First-principles data

Y4S5O (Cm) by DFT (PBE) -> calculated minimum direct band gap 2.274 eV
Zn5S3SeTe (Imm2, no. 44), -1.5% biaxial strain in the (001) plane, other dimensions held by WC (remark: doubtful) -> hole conductivity effective mass (directional harmonic mean) 0.457 m_e
IrMgBa2O6 (Fm-3m, no. 225) by MACE-MPA-0 (machine-learned potential) (remark: not the ground state) -> formation energy -2.2 eV atom⁻¹
HfCdSb2 (R3m, no. 160), at 1 GPa by HSE06@PBE -> calculated minimum direct band gap 1.752 eV